With r²SCAN, we obtain for Cr substituting for Pt in PtN2 (Pa-3) (1 in 8) (remark: doubtful: the moment doesn't fit the electron count, so bands are partly filled on this k-mesh) a total magnetization of the cell of 3.005 μB and a maximum atom-resolved spin moment of 2.935 μB.
With HSE06, we obtain for the neutral sulfur vacancy (V_S) in La5Pb3S (P6_3/mcm) (supercell size: 36 atoms, reference: pure elements) (remark: doubtful: it includes the strain energy of another functional's geometry) an E_f of 4.73 eV.
With PET-OMat-S (machine-learned potential), we obtain for neutral argon at an interstitial site (Ar_i) in BaPt4Pd8 (C2/m) (supercell size: 26 atoms, reference: pure elements) an E_f of 3.19 eV.
Calculations on Mg4Y5Ag (P4/mmm) with HSE06 yield an electronic density of states near the Fermi level (within about 0.4 eV) of 0.778 states/eV per atom.